Simulation summary

Formula  Space group  System  Functional  Remark  Result
2H-tungsten diselenide  -  P_Se, M_tot = 1 μ_B at q = 0, M_tot = 0 μ_B at q = -1  DD-r2SCAN  depends on the cell's size; such values missed their lab check  vertical luminescence energy for conduction-band electron capture, initial defect charge 0 1.23 eV; optical ionization energy (vertical) for electron detrapping from charge -1 1.28 eV; classical (Franck-Condon) emission energy for radiative hole capture at charge -1 0.16 eV; vertical photoionisation energy for hole release from charge state 0 0.21 eV
low quartz (silicon dioxide)  -  N_O-Li_i pair, M_tot = 1 μ_B at q = +1, M_tot = 0 μ_B at q = 0  DD-r2SCAN  such values missed their lab check  vertical luminescence energy for conduction-band electron capture, initial defect charge +1 4.94 eV; optical ionization energy (vertical) for electron detrapping from charge 0 7.86 eV; classical (Franck-Condon) emission energy for radiative hole capture at charge 0 2.72 eV; vertical photoionisation energy for hole release from charge state +1 5.64 eV
β-silicon nitride  P63/m  Ta_i, total magnetic moment 1 μB for q = 0 and 0 μB for q = -1, metastable configuration at q = -1  HISS  one charge is never the lowest (negative U); such values missed their lab check  vertical luminescence energy for conduction-band electron capture, initial defect charge 0 0.15 eV; optical ionization energy (vertical) for electron detrapping from charge -1 1.12 eV; classical (Franck-Condon) emission energy for radiative hole capture at charge -1 5.50 eV; vertical photoionisation energy for hole release from charge state 0 6.47 eV
wurtzite AlN  P63mc  Sc on Al's site next to interstitial H, net spin 0 μB at charge +1 and 1 μB at charge 0, in a metastable form at charge 0  HISS  one charge is never the lowest (negative U); such values missed their lab check  vertical luminescence energy for conduction-band electron capture, initial defect charge +1 0.36 eV; optical ionization energy (vertical) for electron detrapping from charge 0 2.48 eV; classical (Franck-Condon) emission energy for radiative hole capture at charge 0 4.13 eV; vertical photoionisation energy for hole release from charge state +1 6.26 eV
rutile titania  P42/mnm  Tc_Ti, M_tot = 3 μ_B at q = 0, M_tot = 2 μ_B at q = -1  DD-r2SCAN  depends on the cell's size; the host also self-traps holes; such values missed their lab check  classical (Franck-Condon) emission energy for radiative hole capture at charge -1 2.18 eV
gallium(III) nitride (GaN)  -  Ca_Ga-Va_Ga pair, M_tot = 0 μ_B at q = 0, M_tot = 1 μ_B at q = -1  DD-r2SCAN  a lower electronic state was found; such values missed their lab check  vertical luminescence energy for conduction-band electron capture, initial defect charge 0 0.81 eV; optical ionization energy (vertical) for electron detrapping from charge -1 2.83 eV; classical (Franck-Condon) emission energy for radiative hole capture at charge -1 0.86 eV; vertical photoionisation energy for hole release from charge state 0 2.89 eV
monoclinic hafnia  -  C_O-La_Hf pair, O site with Hf coordination number 3 and average bond distance 2.08 Å, supercell moment 1 μB for charge +2, 2 μB for charge +1, metastable atomic arrangement for charge +2  DD-r2SCAN  it has rearranged away from the named sites; one charge is never the lowest (negative U); such values missed their lab check  vertical luminescence energy for conduction-band electron capture, initial defect charge +2 2.34 eV; optical ionization energy (vertical) for electron detrapping from charge +1 5.30 eV
α-aluminum oxide  -  F_O-Va_O pair, total magnetic moment 0 μB for q = +3 and 1 μB for q = +2, metastable configuration at q = +2  HISS  the pair isn't bound at some charges; such values missed their lab check  vertical luminescence energy for conduction-band electron capture, initial defect charge +3 3.23 eV; optical ionization energy (vertical) for electron detrapping from charge +2 6.86 eV; classical (Franck-Condon) emission energy for radiative hole capture at charge +2 2.58 eV; vertical photoionisation energy for hole release from charge state +3 6.21 eV